ZnGaAsS (R3m), -1.6% biaxial strain in the (0001) plane; HSE06; a-axis lattice constant: 3.878 angstrom; unit-cell parameter c: 19.41 angstrom; D_calc: 4.772 g/cm^3; mean nearest-neighbour (NN) spacing: 2.369 angstrom; smallest first-neighbour distance of arsenic: 2.394 angstrom; longest As bond length in the first coordination shell: 2.445 angstrom
cubic LiLuNiGe (F-43m, #216); HSEsol; average electron effective mass: 0.43 m_e
hexagonal U3RuRh2Sn3 (P-6, #174); PBEsol; a-axis lattice constant: 7.229 angstrom; unit-cell parameter c: 3.988 angstrom; D_calc: 12.67 g/cm^3; mean nearest-neighbour (NN) spacing: 2.783 angstrom; smallest first-neighbour distance of uranium: 2.913 angstrom; longest U bond length in the first coordination shell: 3.319 angstrom
monoclinic Ni5Te8 (C2/m, #12); N12; density of states within about 0.4 eV of the Fermi energy: 0.588 states/eV per atom